DFT results

- 4H-carborundum (space group P63mc), interstitial Na atom, 4H polytype, charge +1, no free-carrier scattering, 1e20 defects/cm³, averaged over directions: r2SCAN + T-matrix and Boltzmann transport (remark: this method missed its lab check on dopants that give free carriers; the defect's scattering is probably a little low) phonon thermal conductivity at 300 K with mean free paths limited to 20 nm by boundary scattering 25.1 W/m-K, phonon thermal conductivity at 300 K with mean free paths limited to 100 nm by boundary scattering 60.0 W/m-K, phonon thermal conductivity at 300 K with mean free paths limited to 1000 nm by boundary scattering 141 W/m-K